DFT results

AcCoNi4 [P-6m2, No. 187] was studied in DFT-PBEsol, where its largest atomic moment equals 1.44 μB, its magnetisation equals 0.37 T, its size of the spin polarisation at Fermi level equals 66 % and its lead of parallel spins over the best other order equals 75 meV per magnetic atom.
Within DFT-r2SCAN, Th2BeSi [R3m] (no spin) is found to have a volume of 23.9 Å³ per atom.